Simulation summary

| compound | space group | system | method | result |
|---|---|---|---|---|
| AgAl6Cu | P4/mmm, tetragonal | - | MACE-MPA-0 (machine-learned potential) | minimum optical phonon frequency ω_min at the Γ point (imaginary modes negative) 77.56 cm⁻¹ |
| CN2Ta2V | Ama2, orthorhombic | - | r²SCAN | unit cell dimension a 5.681 Å; lattice constant b 9.051 Å; unit-cell parameter c 5.098 Å; crystal density 11.48 g/cm3; average nearest-neighbor distance 2.058 Å |
| Hg3SSeTe | Cc, monoclinic | - | r2SCAN+D3(BJ)-ATM | atomic volume 29.7 Å³/atom |
| anti-ReO3-type NNa3 | - | - | LDA | density of states N(E) averaged over approximately EF ± 0.2 eV 0.661 states/eV per atom; ⟨vF⟩ 1.297 10⁵ m/s |
| CdMg2O4Zn | I-42m, tetragonal | +2.4% biaxial strain in the (001) plane | r2SCAN+D3(BJ) | static relative permittivity 7.4 |
| AgCa2Cd | P4/mmm, tetragonal | - | PBEsol | atomic volume 25.4 Å³/atom |
| Ga3Hf2Ir3Mg3Ti | Imm2, orthorhombic | +1.2% biaxial strain in the (001) plane | HISS | computed band gap 1.61 eV |
| B2Nb4SnTe | P-6m2, hexagonal | -2.4% uniaxial strain along [11-20] | PBEsol | computed band gap 0.00 eV |
| BaCuO2 | Cmmm, orthorhombic | - | r2SCAN+rVV10 | density of states N(E) averaged over approximately EF ± 0.4 eV 0.201 states/eV per atom |
| F4Tl2V | I4/mmm, tetragonal | +1.6% biaxial strain in the (001) plane | PBEsol | atomic volume 16.9 Å³/atom |
| PdAuZn | I4mm | +2.25% biaxial strain in the (001) plane | HSE12s | atomic volume 15.6 Å³/atom |
| Bi3Hf4Ir4Sb | P-43m, cubic | - | MACE-MPA-0 (machine-learned potential) | transverse elastic wave velocity in the polycrystal 2.112 km s⁻¹; Debye temperature from elastic wave velocities 250.7 K |